We ran rev-vdW-DF2 on the (110) surface of MgTaRh2 (space group P4/mmm) (10.7 Å film) and found that its density of states N(E) averaged over approximately E$_{F}$ ± 0.2 eV is 0.673 states/eV per atom.